Simulation summary

Q: What does transition-state theory on HSE06-D3(BJ)//r²SCAN+rVV10 give for the reaction Ru(tmm)(CO)3 → Ru(tmm)(CO)2* + CO (Ru(tmm)(CO)3 = tricarbonyl(trimethylenemethane)ruthenium) at a full inhibitor layer of butanethiol (bound by BuSH + NH2* → C4H9S* + NH3; 3.4 per nm²), less one molecule per cell, on Si(100)-(2×1):NH2,H (one pair per dimer, NH2 confined to one side of the dimer row) (A = 1.18 nm², P = 10 Pa) (remark: not checked against measurements; an unconfirmed saddle; the separated products may be too high; with estimated vibrations)?
A: The log10(r_net / s⁻¹) per site at 150 °C, competing reactions neglected is -16.5, the log10(r_net / s⁻¹) per site at 250 °C, competing reactions neglected is -13.3 and the log10(r_net / s⁻¹) per site at 350 °C, competing reactions neglected is -11.2.

Task: estimate the transition-state theory on rev-vdW-DF2//r²SCAN+rVV10 result for the reaction CoCp(CO)2 → Co(CO)2* + C5H5* (CoCp(CO)2 = dicarbonyl(cyclopentadienyl)cobalt) at a full inhibitor layer of (dimethylamino)trimethylsilane (bound by SiMe3(NMe2) → SiC5H14N* + ½ H2; 2.0 per nm²) on pristine Co(0001) (A = 1.47 nm², P = 10 Pa) (remark: not checked against measurements; a higher saddle may lie on the way; no saddle was found; other bonds change too; the inhibitors move aside, over an unknown barrier; the product can fall back, so it assumes a further step that takes 1 s; the products lie above the transition state; with estimated vibrations).
Answer: log10(r_net / s⁻¹) per site at 150 °C, competing reactions neglected -7.4, log10(r_net / s⁻¹) per site at 250 °C, competing reactions neglected -6.0 and log10(r_net / s⁻¹) per site at 350 °C, competing reactions neglected -6.5

Task: estimate the transition-state theory on rev-vdW-DF2//r²SCAN+rVV10 result for the reaction Mo(CO)2(NO)* + H2 → MoH(CO)2(NO)* + H* (with that H on an atom that held the fragment) on methylated amorphous SiO2 (a model of SiOCH), with 2.8 Si-CH3 and 1.4 OH per nm², carrying the product of O-H* + Mo(MeCp)(CO)2(NO) → O-Mo(CO)2(NO)* + MeCpH (A = 1.45 nm², P = 10 Pa) (remark: not checked against measurements; one patch of a glass that a learned potential made; the product can fall back, so it assumes a further step that takes 1 s; the slab may have a lower form; with estimated vibrations).
Answer: log10(r_net / s⁻¹) per site at 150 °C, competing reactions neglected -21.7, log10(r_net / s⁻¹) per site at 250 °C, competing reactions neglected -19.7, log10(r_net / s⁻¹) per site at 350 °C, competing reactions neglected -18.4 and log10(r_net / s⁻¹) per site at 450 °C, competing reactions neglected -17.5

Q: What does transition-state theory on r²SCAN+rVV10 give for the reaction RuO4 → RuO3* + O* at a full inhibitor layer of (dimethylamino)dimethyl(octyl)silane (bound by SiMe2(nOct)(NMe2) → SiC12H28N* + ½ H2; 1.1 per nm²) on bare TiN(100) (1.78 nm² cell, gas at 10 Pa) (remark: not checked against measurements; from a constrained structure, not a true saddle; other bonds change too; with estimated vibrations)?
A: The log10(r_net / s⁻¹) per site at 150 °C, competing reactions neglected is 4.3, the log10(r_net / s⁻¹) per site at 250 °C, competing reactions neglected is 4.3 and the log10(r_net / s⁻¹) per site at 350 °C, competing reactions neglected is 4.2.

Q: What does transition-state theory on optB88-vdW//r²SCAN+rVV10 give for the reaction Hf(NMe2)4 → Hf(NMe2)3* + NMe2* (Hf(NMe2)4 = tetrakis(dimethylamido)hafnium) at a full inhibitor layer of aniline (bound by aniline → C6H6N* + ½ H2; 3.7 per nm²), less one molecule per cell, on pristine Cu(110) (A = 1.08 nm², P = 10 Pa) (remark: not checked against measurements; the product can fall back, so it assumes a further step that takes 1 s; with estimated vibrations)?
A: The log10(r_net / s⁻¹) per site at 150 °C, competing reactions neglected is -6.2, the log10(r_net / s⁻¹) per site at 250 °C, competing reactions neglected is -8.5 and the log10(r_net / s⁻¹) per site at 350 °C, competing reactions neglected is -10.0.

Q: What does transition-state theory on ωB97M-V//r²SCAN+rVV10 give for the reaction O-H* + HfCpCl3 → O-Hf(C5H5)Cl2* + HCl (HfCpCl3 = trichloro(cyclopentadienyl)hafnium) at a full inhibitor layer of acetylacetone (enol) (bound by Hacac + OH* → C5H7O2* + H2O; 3.3 per nm²), less one molecule per cell, on amorphous HfO2 with 6.7 OH per nm² (1.19 nm² cell, gas at 10 Pa) (remark: not checked against measurements; from a constrained structure, not a true saddle; one patch of a glass that a learned potential made; the inhibitors move aside, over an unknown barrier; the true top may be higher; with estimated vibrations)?
A: The log10(r_net / s⁻¹) per site at 150 °C, competing reactions neglected is -4.7, the log10(r_net / s⁻¹) per site at 250 °C, competing reactions neglected is -4.4 and the log10(r_net / s⁻¹) per site at 350 °C, competing reactions neglected is -4.1.

Task: estimate the transition-state theory on rev-vdW-DF2//r²SCAN+rVV10 result for the reaction AlCl3 → AlCl2* + Cl* at a full inhibitor layer of aniline (bound by aniline → C6H6N* + ½ H2; 2.6 per nm²) on pristine Mo(110) (A = 1.54 nm², P = 10 Pa) (remark: not checked against measurements; the inhibitors move aside, over an unknown barrier; the product can fall back, so it assumes a further step that takes 1 s; with estimated vibrations).
Answer: log10(r_net / s⁻¹) per site at 150 °C, competing reactions neglected -16.8, log10(r_net / s⁻¹) per site at 250 °C, competing reactions neglected -13.6 and log10(r_net / s⁻¹) per site at 350 °C, competing reactions neglected -11.9

Task: estimate the transition-state theory on rev-vdW-DF2//r²SCAN+rVV10 result for the reaction MoCl5 → MoCl4* + Cl* at a full inhibitor layer of imidazole (bound by imidazole → C3H3N2* + ½ H2; 6.1 per nm²), less one molecule per cell, on pristine W(110) (A = 1.48 nm², P = 10 Pa) (remark: not checked against measurements; each molecule is taken to wait as the bound ion; the adsorbed precursor is ionized, so this holds only at about one per cell; the inhibitors move aside, over an unknown barrier; the product can fall back, so it assumes a further step that takes 1 s; with estimated vibrations).
Answer: log10(r_net / s⁻¹) per site at 250 °C, competing reactions neglected -3.6, log10(r_net / s⁻¹) per site at 400 °C, competing reactions neglected -3.0 and log10(r_net / s⁻¹) per site at 550 °C, competing reactions neglected -2.6

Task: estimate the transition-state theory on r²SCAN+rVV10 result for the reaction [C6H5N]H* + MoO2(acac)2 → [C6H5N]MoO2(acac)* + Hacac (MoO2(acac)2 = bis(acetylacetonato)dioxomolybdenum) at a full inhibitor layer of aniline (bound by aniline + OH* → C6H6N* + H2O; 4.5 per nm²), less one molecule per cell, on a-Al2O3 with an OH site density of 7.2 sites/nm² (A = 1.11 nm², P = 10 Pa) (remark: not checked against measurements; crowded by its periodic images; one patch of a glass that a learned potential made; the slab has a lower form; with estimated vibrations).
Answer: log10(r_net / s⁻¹) per site at 150 °C, competing reactions neglected -12.6, log10(r_net / s⁻¹) per site at 250 °C, competing reactions neglected -11.1 and log10(r_net / s⁻¹) per site at 350 °C, competing reactions neglected -10.0

Q: What does transition-state theory on r²SCAN+rVV10 give for the reaction Ru(acac)2(CO)* + H2 → RuH(acac)(CO)* + Hacac on amorphous TiO2 with 4.1 OH per nm², carrying the product of Ru(acac)2(CO)2 → Ru(acac)2(CO)* + CO (1.46 nm² cell, gas at 10 Pa) (remark: not checked against measurements; one patch of a glass that a learned potential made)?
A: The log10(r_net / s⁻¹) per site at 150 °C, competing reactions neglected is -9.4, the log10(r_net / s⁻¹) per site at 250 °C, competing reactions neglected is -7.2, the log10(r_net / s⁻¹) per site at 350 °C, competing reactions neglected is -5.8 and the log10(r_net / s⁻¹) per site at 450 °C, competing reactions neglected is -4.7.

Task: estimate the transition-state theory on optB88-vdW//r²SCAN+rVV10 result for the reaction Hf(NEtMe)4 → Hf(NEtMe)3* + NEtMe* (Hf(NEtMe)4 = tetrakis(ethylmethylamido)hafnium) on H/Ru(0001) (θ = 1 ML, fcc hollows) (A = 1.01 nm², P = 10 Pa) (remark: r2SCAN+rVV10 missed its lab check on sticking probabilities; a lower path may exist; another reaction may be faster; crowded by its periodic images; the product can fall back, so it assumes a further step that takes 1 s; with estimated vibrations).
Answer: log10(r_net / s⁻¹) per site at 150 °C, competing reactions neglected -8.1, log10(r_net / s⁻¹) per site at 250 °C, competing reactions neglected -9.0, log10(r_net / s⁻¹) per site at 350 °C, competing reactions neglected -10.2 and log10(r_net / s⁻¹) per site at 450 °C, competing reactions neglected -11.0

Q: What does transition-state theory on rev-vdW-DF2//r²SCAN+rVV10 give for the reaction O-H* + HfCl4 → O-HfCl3* + HCl at a full inhibitor layer of aniline (bound by aniline + OH* → C6H6N* + H2O; 4.9 per nm²), less one molecule per cell, on ZnO(0001) (wurtzite, hydroxylated, bridging OH 5.6/nm²) (A = 1.44 nm², P = 10 Pa) (remark: not checked against measurements; from a constrained structure, not a true saddle; other bonds change too; the polar slab has an unscreened field; the reference layer relaxed to a lower form; the true top may be higher; with estimated vibrations)?
A: The log10(r_net / s⁻¹) per site at 150 °C, competing reactions neglected is -13.5, the log10(r_net / s⁻¹) per site at 250 °C, competing reactions neglected is -11.1 and the log10(r_net / s⁻¹) per site at 350 °C, competing reactions neglected is -9.5.